Computed values

Compound, Case, Theory, Remark, Result
OH-terminated amorphous HfO2 (6.7 OH nm⁻²), "reaction O-H* + HfCp(NMe2)3 → O-Hf(C5H5)(NMe2)2* + HNMe2 (HfCp(NMe2)3 = (cyclopentadienyl)tris(dimethylamido)hafnium) at a full inhibitor layer of bis(dimethylamino)dimethylsilane (bound by SiMe2(NMe2)2 + H* → SiC4H12N* + C2H7N; 1.7 per nm²), 1.19 nm² supercell, gas pressure 10 Pa", transition-state theory on HSE06-D3(BJ)//r²SCAN+rVV10, not checked against measurements; one patch of a glass that a learned potential made; with estimated vibrations, Arrhenius activation energy of the reaction from the adsorbed state (250 °C) 1.92 eV; log10 of the rate constant of the reaction from the adsorbed state in s⁻¹ (250 °C) -10.4; log10 of the reaction probability per collision (250 °C) -22.0
amorphous Si3N4 at coverages of 4.3 NH2/nm² and 4.3 NH/nm² after conversion of one N-H* site to N-MoCl4* by MoCl5 with release of HCl, "reaction MoCl4* + H2 → MoHCl3* + HCl, 1.16 nm² supercell, gas pressure 10 Pa", transition-state theory on HSE06-D3(BJ)//r²SCAN+rVV10, not checked against measurements; its edge-sharing tetrahedra may be unusually reactive; one patch of a glass that a learned potential made; the precursor's own reaction is doubtful; the slab has a lower form, Arrhenius activation energy of the reaction from the adsorbed state (250 °C) 1.00 eV; log10 of the rate constant of the reaction from the adsorbed state in s⁻¹ (250 °C) 0.0; log10 of the reaction probability per collision (250 °C) -12.5
bare Mo(110), "reaction Mo(CO)6 → Mo(CO)5* + CO* at a full inhibitor layer of hexafluoroacetylacetone (enol) (bound by Hhfac → C5HO2F6* + ½ H2; 2.6 per nm²), 1.54 nm² cell, gas at 10 Pa", transition-state theory on rev-vdW-DF2//r²SCAN+rVV10, "not checked against measurements; from a constrained structure, not a true saddle; the inhibitors move aside, over an unknown barrier; the top may be a constrained point on the way into the layer; with estimated vibrations", Arrhenius activation energy of the reaction from the adsorbed state (250 °C) 3.94 eV; log10 of the rate constant of the reaction from the adsorbed state in s⁻¹ (250 °C) -27.2; log10 of the reverse rate constant in s⁻¹ (250 °C) -7.0; log10 of the reaction probability per collision (250 °C) -41.7
"amorphous MoO3, OH coverage 4.1 nm⁻² (native MoOx model)", "reaction OH* + Hacac → acac* + H2O (Hacac = acetylacetone (enol)), 1.46 nm² supercell, gas pressure 10 Pa", transition-state theory on rev-vdW-DF2//r²SCAN+rVV10, this method missed its lab check on sticking probabilities; a structure isn't fully relaxed; one patch of a glass that a learned potential made, Arrhenius activation energy of the reaction from the adsorbed state (250 °C) 0.34 eV; log10 of the rate constant of the reaction from the adsorbed state in s⁻¹ (250 °C) 9.6
bare Cu(111) surface, "reaction Hf(NMe2)4 → C8H23HfN4* + H* (by C-H scission; Hf(NMe2)4 = tetrakis(dimethylamido)hafnium) at a full inhibitor layer of butanethiol (bound by BuSH → C4H9S* + ½ H2; 6.1 per nm²), less one molecule per cell,, 1.48 nm² supercell, gas pressure 10 Pa", transition-state theory on rev-vdW-DF2//r²SCAN+rVV10, not checked against measurements; a higher saddle may lie on the way; with estimated vibrations, Arrhenius activation energy of the reaction from the adsorbed state (250 °C) 3.02 eV; log10 of the rate constant of the reaction from the adsorbed state in s⁻¹ (250 °C) -19.2; log10 of the reaction probability per collision (250 °C) -33.7
amorphous SiO2 with 4.1 OH per nm², "reaction OH* + PhPO3H2 → C6H6O3P* + H2O (PhPO3H2 = phenylphosphonic acid), 1.45 nm² cell, gas at 10 Pa", transition-state theory on r²SCAN+rVV10, this method missed its lab check on sticking probabilities; one patch of a glass that a learned potential made; the slab has a lower form, Arrhenius activation energy of the reaction from the adsorbed state (250 °C) 0.75 eV; log10 of the prefactor of the reaction from the adsorbed state in s⁻¹ (250 °C) 12.4; log10 of the rate constant of the reaction from the adsorbed state in s⁻¹ (250 °C) 5.2; log10 of the reverse rate constant in s⁻¹ (250 °C) 7.1; log10 of the reaction probability per collision (250 °C) -0.1
clean TiN(100), "reaction Ru(C6H6)(chd) → Ru(chd)* + C6H6* (Ru(C6H6)(chd) = (benzene)(1,3-cyclohexadiene)ruthenium) at a full inhibitor layer of acetic acid (bound by AcOH → C2H3O2* + ½ H2; 5.6 per nm²), less one molecule per cell,, 1.78 nm² supercell, gas pressure 10 Pa", transition-state theory on optB88-vdW//r²SCAN+rVV10, "not checked against measurements; from a constrained structure, not a true saddle; its electronic state is in doubt; with estimated vibrations", "Arrhenius activation energy of the reaction from the adsorbed state (250 °C) 0.71 eV; log10 of the rate constant of the reaction from the adsorbed state in s⁻¹ (250 °C) 6.2; log10 of the reverse rate constant in s⁻¹ (250 °C) 6.3; log10 of the forward rate per site in s⁻¹, ignoring the reverse reaction (250 °C) 3.2"
bare Ru(0001) surface, "reaction hexyne → C6H9* + H* (by C-H scission; hexyne = 3-hexyne), 1.01 nm² supercell, gas pressure 10 Pa", transition-state theory on rev-vdW-DF2//r²SCAN+rVV10, this method missed its lab check on sticking probabilities, Arrhenius activation energy of the reaction from the adsorbed state (250 °C) 0.24 eV; log10 of the rate constant of the reaction from the adsorbed state in s⁻¹ (250 °C) 10.8; log10 of the reverse rate constant in s⁻¹ (250 °C) 7.3; log10 of the reaction probability per collision (250 °C) 0.0
clean C54-TiSi2(001), "reaction [C6H5N]H* + Hf(NMe2)4 → [C6H5N]Hf(NMe2)3* + HNMe2 (Hf(NMe2)4 = tetrakis(dimethylamido)hafnium) at a full inhibitor layer of aniline (bound by aniline → C6H6N* + H*; 4.5 per nm²), less one molecule per cell,, 1.57 nm² supercell, gas pressure 10 Pa", transition-state theory on optB88-vdW//r²SCAN+rVV10, not checked against measurements; the slab has a lower form; with estimated vibrations, Arrhenius activation energy of the reaction from the adsorbed state (250 °C) 1.90 eV; log10 of the rate constant of the reaction from the adsorbed state in s⁻¹ (250 °C) -10.2; log10 of the reverse rate constant in s⁻¹ (250 °C) 12.7
amorphous Al2O3 with 7.2 OH per nm², "reaction O-H* + WOCl4 → O-WOCl3* + HCl, 1.11 nm² cell, gas at 10 Pa", transition-state theory on rev-vdW-DF2//r²SCAN+rVV10, this method missed its lab check on sticking probabilities; a higher saddle may lie on the way; includes a surface proton's move; one patch of a glass that a learned potential made; other bonds change too; the slab has a lower form, Arrhenius activation energy of the reaction from the adsorbed state (250 °C) 0.24 eV; log10 of the rate constant of the reaction from the adsorbed state in s⁻¹ (250 °C) 11.0
bare W(110) surface, "reaction [S]* + MoCl5 → Cl* + [S]MoCl4* at a full inhibitor layer of benzenethiol (bound by PhSH → C6H5* + S* + ½ H2; 2.0 per nm²), 1.48 nm² supercell, gas pressure 10 Pa", transition-state theory on r²SCAN+rVV10, "not checked against measurements; from a constrained structure, not a true saddle; with estimated vibrations", "Arrhenius activation energy of the reaction from the adsorbed state (400 °C) 0.74 eV; log10 of the prefactor of the reaction from the adsorbed state in s⁻¹ (400 °C) 13.2; log10 of the rate constant of the reaction from the adsorbed state in s⁻¹ (400 °C) 7.6; log10 of the reverse rate constant in s⁻¹ (400 °C) 6.3; log10 of the forward rate per site in s⁻¹, ignoring the reverse reaction (400 °C) 4.1"
OH-terminated amorphous TiO2 (4.1 OH nm⁻²), "reaction O-H* + Ru(tmm)(CO)3 → O-Ru(CO)3(tmm·H)* (Ru(tmm)(CO)3 = tricarbonyl(trimethylenemethane)ruthenium) at a full inhibitor layer of pyridine (bound by pyridine + H* → C5H6N*; 1.4 per nm²), 1.46 nm² supercell, gas pressure 10 Pa", transition-state theory on ωB97M-V//r²SCAN+rVV10, not checked against measurements; a higher saddle may lie on the way; an unconfirmed saddle; one patch of a glass that a learned potential made; the reference layer relaxed to a lower form; with estimated vibrations, "Arrhenius activation energy of the reaction from the adsorbed state (250 °C) 1.21 eV; log10 of the rate constant of the reaction from the adsorbed state in s⁻¹ (250 °C) 1.7; log10 of the reverse rate constant in s⁻¹ (250 °C) 4.4; log10 of the forward rate per site in s⁻¹, ignoring the reverse reaction (250 °C) -5.2"
"Si(100)-(2×1), with one OH and one H on each dimer, and every OH on the same side of the row", "reaction OH* + aniline → NHPh* + H2O, 1.18 nm² cell, gas at 10 Pa", transition-state theory on rev-vdW-DF2//r²SCAN+rVV10, this method missed its lab check on sticking probabilities; with estimated vibrations, Arrhenius activation energy of the reaction from the adsorbed state (250 °C) 1.44 eV; log10 of the rate constant of the reaction from the adsorbed state in s⁻¹ (250 °C) -1.8; log10 of the reverse rate constant in s⁻¹ (250 °C) 2.7; log10 of the reaction probability per collision (250 °C) -13.3
"Si0.5Ge0.5(100), with OH on each dimer's Si and H on its Ge, on alternate sides of the row", "reaction O-H* + SiMe3(NMe2) → O-SiMe3* + HNMe2 (SiMe3(NMe2) = (dimethylamino)trimethylsilane), 1.22 nm² supercell, gas pressure 10 Pa", transition-state theory on rev-vdW-DF2//r²SCAN+rVV10, this method missed its lab check on sticking probabilities; one random arrangement of the alloy, Arrhenius activation energy of the reaction from the adsorbed state (250 °C) 0.55 eV; log10 of the rate constant of the reaction from the adsorbed state in s⁻¹ (250 °C) 6.4; log10 of the reverse rate constant in s⁻¹ (250 °C) 1.8; log10 of the reaction probability per collision (250 °C) -4.5
OH-terminated amorphous Ta2O5 (4.7 OH nm⁻²), "reaction Ru(chd)(CO)3 → Ru(chd)(CO)2* + CO (Ru(chd)(CO)3 = tricarbonyl(1,3-cyclohexadiene)ruthenium), 1.27 nm² supercell, gas pressure 10 Pa", transition-state theory on ωB97M-V//r²SCAN+rVV10, r2SCAN+rVV10 missed its lab check on sticking probabilities; a lower path may exist; one patch of a glass that a learned potential made; the slab has a lower form, Arrhenius activation energy of the reaction from the adsorbed state (250 °C) 1.60 eV; log10 of the rate constant of the reaction from the adsorbed state in s⁻¹ (250 °C) -2.3; log10 of the reverse rate constant in s⁻¹ (250 °C) 8.2; log10 of the reaction probability per collision (250 °C) -10.6
amorphous WO3 with 4.1 OH/nm² (model of the native oxide on W), "reaction O-H* + Ru(EtCp)2 → O-Ru(EtCp)* + EtCpH (Ru(EtCp)2 = bis(ethylcyclopentadienyl)ruthenium) at a full inhibitor layer of trimethoxy(propyl)silane (bound by Si(nPr)(OMe)3 + H* → SiC5H13O2* + CH4O; 2.0 per nm²), less one molecule per cell,, 1.46 nm² supercell, gas pressure 10 Pa", transition-state theory on r²SCAN+rVV10, "not checked against measurements; from a constrained structure, not a true saddle; one patch of a glass that a learned potential made; with estimated vibrations", Arrhenius activation energy of the reaction from the adsorbed state (250 °C) 1.04 eV; log10 of the prefactor of the reaction from the adsorbed state in s⁻¹ (250 °C) 13.2; log10 of the rate constant of the reaction from the adsorbed state in s⁻¹ (250 °C) 3.1; log10 of the reaction probability per collision (250 °C) -8.8